Computed values

Sr4CaZn [P4/mmm] | DFT (r2SCAN) | density of states N(E) averaged over approximately E$_F$ ± 0.2 eV 1.157 states/eV per atom